First-principles data

r²SCAN run on MgInSiN3 in P61 finished: ρ = 4.82 g/cc, ΔE vs. competing phases = 82 meV atom⁻¹, E_coh per atom = 4.72 eV atom⁻¹
r2SCAN+rVV10 run on Hg2Zn3O5 in P21 finished: ρ = 8.35 g/cc, ΔE vs. competing phases = 76 meV atom⁻¹, E_coh per atom = 3.18 eV atom⁻¹
r²SCAN run on YNb3C3 in Pm-3m finished: ρ = 6.93 g/cc, ΔE vs. competing phases = 400 meV atom⁻¹, E_coh per atom = 6.85 eV atom⁻¹, DOS(E_F) = 0.70 per eV per atom
r2SCAN+rVV10 run on Ru2P2Se in P-3m1 finished: ρ = 7.18 g/cc, ΔE vs. competing phases = 335 meV atom⁻¹, E_coh per atom = 4.98 eV atom⁻¹, DOS(E_F) = 0.32 per eV per atom
r²SCAN run on PtSiO4 in I41/a finished: ρ = 8.58 g/cc, ΔE vs. competing phases = 102 meV atom⁻¹, E_coh per atom = 5.34 eV atom⁻¹
GGA-PBEsol run on FeTi3N2 in P63/mmc finished: ρ = 5.89 g/cc, DOS(E_F) = 0.58 per eV per atom
r²SCAN run on LaCu2InO5 in Pc finished: ρ = 6.33 g/cc, ΔE vs. competing phases = 83 meV atom⁻¹, E_coh per atom = 4.96 eV atom⁻¹
r²SCAN run on ScNb2Pd in P4/mmm finished: ρ = 7.67 g/cc, ΔE vs. competing phases = 259 meV atom⁻¹, E_coh per atom = 5.44 eV atom⁻¹, DOS(E_F) = 1.10 per eV per atom
r2SCAN+U run on NdCrO3 (neodymium chromite) in Pnma finished: ρ = 7.02 g/cc, ΔE vs. competing phases = -118 meV atom⁻¹; vs experiment: density = 7.088 g/cm³ (perovskite, from unit-cell volume)
r2SCAN+U run on InTi2RuO5 in P21/m finished: ρ = 5.51 g/cc, ΔE vs. competing phases = 90 meV atom⁻¹, DOS(E_F) = 0.13 per eV per atom
r²SCAN run on CoCr3Te6 in P-31c finished: ρ = 6.70 g/cc, ΔE vs. competing phases = 68 meV atom⁻¹, E_coh per atom = 3.19 eV atom⁻¹, DOS(E_F) = 0.38 per eV per atom
r²SCAN run on NbGe3 in P21/c finished: ρ = 6.80 g/cc, ΔE vs. competing phases = 89 meV atom⁻¹, E_coh per atom = 4.68 eV atom⁻¹, DOS(E_F) = 0.18 per eV per atom
r²SCAN run on BaCu3NbO5 in P1 finished: ρ = 5.88 g/cc, ΔE vs. competing phases = 33 meV atom⁻¹, E_coh per atom = 5.39 eV atom⁻¹
r2SCAN+rVV10 run on Cu3SnS8 in R-3 finished: ρ = 4.52 g/cc, ΔE vs. competing phases = 83 meV atom⁻¹, E_coh per atom = 3.58 eV atom⁻¹, DOS(E_F) = 0.41 per eV per atom
r2SCAN+U run on VWO4 in I41md finished: ρ = 7.57 g/cc, DOS(E_F) = 0.069 per eV per atom
r²SCAN run on Th3SeS2 in P-3m1 finished: ρ = 9.54 g/cc, ΔE vs. competing phases = -1 meV atom⁻¹, E_coh per atom = 6.31 eV atom⁻¹, DOS(E_F) = 0.70 per eV per atom
LAK run on Na4Al4Si19 in R3c, no spin finished: ρ = 2.12 g/cc
r²SCAN run on SrMgIn2O5 in Pnnm finished: ρ = 6.13 g/cc, ΔE vs. competing phases = 81 meV atom⁻¹, E_coh per atom = 4.82 eV atom⁻¹
r²SCAN run on CaHf5Pd in P2/m finished: ρ = 11.02 g/cc, ΔE vs. competing phases = 79 meV atom⁻¹, E_coh per atom = 5.58 eV atom⁻¹, DOS(E_F) = 0.64 per eV per atom
r²SCAN run on CaCdVO3Te in P21/m finished: ρ = 4.42 g/cc, ΔE vs. competing phases = 157 meV atom⁻¹, E_coh per atom = 4.82 eV atom⁻¹
r2SCAN+rVV10 run on Hf2PNS in P-3m1 finished: ρ = 8.17 g/cc, ΔE vs. competing phases = 62 meV atom⁻¹, E_coh per atom = 6.65 eV atom⁻¹, DOS(E_F) = 0.04 per eV per atom
r²SCAN run on Mn4N3 in I4/mmm finished: ρ = 6.14 g/cc, ΔE vs. competing phases = 27 meV atom⁻¹, E_coh per atom = 4.46 eV atom⁻¹, DOS(E_F) = 0.34 per eV per atom
r2SCAN+rVV10 run on YZr2Te3 in Imm2 finished: ρ = 7.06 g/cc, ΔE vs. competing phases = 58 meV atom⁻¹, DOS(E_F) = 0.24 per eV per atom
r²SCAN run on Fe12Co2P7 in P-6 finished: ρ = 7.30 g/cc, ΔE vs. competing phases = 15 meV atom⁻¹, E_coh per atom = 4.59 eV atom⁻¹, DOS(E_F) = 0.44 per eV per atom